Formula & Space group & Case & Method & Remark & ΔH$_f$ [eV atom⁻¹] \\
\hline
Mn$_3$Co$_2$IrGe$_6$ & Cmmm & - & r2SCAN & doubtful: it includes the strain energy of another functional's geometry & -0.08 \\
GaSc3SeTe5 & - & sheet & PET-OMAD-S (machine-learned potential) & - & -0.91 \\
ordered In$_{0.25}$Ga$_{0.5}$Al$_{0.25}$As & R3m & - & PBEsol & - & -0.29 \\
NbMoS$_2$Se$_2$ & P3m1 & - & vdW-DF-cx & doubtful: it includes the strain energy of another functional's geometry & -0.95 \\
ordered Hf$_{0.5}$Zr$_{0.5}$Si & P4/mmm & - & r2SCAN & - & -0.68 \\
CoPtNi6Si4 & Pm & - & MACE-MPA-0 (machine-learned potential) & - & -0.53 \\
Fe$_2$Co$_2$Ni & R3m & - & PBE & - & 0.04 \\
La$_2$TiBiO$_6$ & P4/mmm & - & r2SCAN & doubtful: it includes the strain energy of another functional's geometry & -2.59 \\
SrGa$_2$In$_2$ & Imm2 & - & LDA & doubtful: it includes the strain energy of another functional's geometry & -0.35 \\
In$_5$B$_2$P$_4$As$_3$ & R3m & - & PET-OMat-S (machine-learned potential) & - & 0.15 \\
cubic VFeSb & - & - & MS2 & - & -0.23 \\
TiMoN$_2$ & P3m1 & - & PBEsol & - & -0.94 \\
Ir4Pd4GeSi7 & Pm & - & r2SCAN & - & -0.64 \\
Ge$_2$NCl & Pmn2$_1$ & - & PBE & doubtful: it includes the strain energy of another functional's geometry & -0.13 \\
HfZr$_2$GeO$_8$ & Pm & - & PBEsol & - & -2.89 \\
Zn$_6$S$_4$TeSe & R3 & - & PBEsol & - & -0.70 \\